Simulation summary

* a free-standing (111) film of 3 cation layers cut from monoclinic (P21/c) ZrO2, bare: r2SCAN+rVV10 (remark: not checked against measurements) average bond distance in metal layer 1 counting inward from the surface (mean of top and bottom) 2.114 Å, average bond distance in metal layer 2 counting inward from the surface (mean of top and bottom) 2.137 Å
* isolated slab with 8 metal-atom layers built from bulk P21/c HfO2 in the (110) orientation, clean surface, 1×2 supercell: r2SCAN+rVV10 (remark: not checked against measurements) average bond distance in metal layer 1 counting inward from the surface (mean of top and bottom) 2.063 Å, average bond distance in metal layer 2 counting inward from the surface (mean of top and bottom) 2.121 Å, average bond distance in metal layer 3 counting inward from the surface (mean of top and bottom) 2.117 Å, average bond distance in metal layer 4 counting inward from the surface (mean of top and bottom) 2.123 Å